Simulation summary

| crystal | symmetry | case | method | remark | γ_surf [J/m²] |
|---|---|---|---|---|---|
| CuAl2PN4 | I-4, tetragonal | (112) slab | r2SCAN+rVV10 | may be polar | 2.83 |